First-principles data

We ran AM05 on a (112̄0)-oriented surface of ClCsO₃ (R3m) (12.7 Å film) and found that its electron affinity is 1.27 eV.

When Co₃Fe₃Ni₂Pt₂ (P4mm) is calculated with DFT-PBEsol, the bulk modulus is 234 GPa.

When Ca₃GaIn₂Mg₃ (P6̄2m) is calculated with PET-OMat-S (machine-learned potential), the bulk modulus is 36 GPa.

We ran BLYP on neutral V_Ge (next to 5 Ge, 3 Mo and 2 W) in Ge₄MoW (Cmmm) (36-atom cell) and found that its density of states within about 0.4 eV of the Fermi level is 0.368 states/eV per atom.

When AlLuNb₂O₈ (P1) is calculated with DFT-HSE06, the theoretical widest gap near the Fermi level is 4.903 eV and the theoretical gap between filled and empty levels is 4.903 eV.

When BGe₃V₅ (P6₃/mcm) is calculated with DFT (LDA), the density of states within about 0.4 eV of the Fermi level is 0.760 states/eV per atom.

When S_P in CNP₂Ti₄ (P3̄m1) (1 in 8) is calculated with DFT-HSE06, the substitution energy is -0.99 eV.

When a (110)-oriented surface of Cu₂ZnZr (Fm3̄m) (6.5 Å film) is calculated with PET-MAD-S 1.6 (machine-learned potential), the surface energy is 1.78 J/m2.

We ran vdW-DF3-opt2 on neutral Va_Zn in Ru₂VZn (P4/mmm) (32-atom cell, from the pure elements) (remark: doubtful: it includes the strain energy of another functional's geometry) and found that its formation energy is 2.60 eV.

We ran TASK on the (100) surface of Cd2HgSSe2 (I-4m2) (8.5 Å film) and found that its electron affinity is 3.88 eV.

When Y substituting for Sn in delta-AuSn (P63/mmc) (25% Y) is calculated with revTPSS, the density of states within about 0.4 eV of the Fermi level is 0.430 states/eV per atom.

We ran HISS+SOC on a (100)-oriented surface of Cd₅S₄Se (I4̄) (18.6 Å film) (remark: doubtful: it includes the strain energy of another functional's geometry) and found that its surface energy is 0.82 J/m2.

We ran rMS-RPBEl on a (110)-oriented surface of Hf₂RuZn (P4/mmm) (13.6 Å film) and found that its work function is 4.08 eV.

When a thin film exposing the (110) face of AgPtScZn (about 9 Å thick) is calculated with DFT-HSE06 (remark: doubtful), the density of states within about 0.2 eV of the Fermi level is 0.347 states/eV per atom.

When a 2D form of As₂O₃ (C2) (2 layers) is calculated with HSE12s, the theoretical smallest direct gap is 5.478 eV. In experiments on bulk As2O3 (monoclinic, P21/c), the band gap is 4.0 eV.

We ran DFT-PBEsol on Fe_Sn in Ag₂CdSSe₃Sn (Cm) (1 in 4) and found that its net spin moment of the cell is 3.995 μB and its largest spin moment on one atom is 3.089 μB.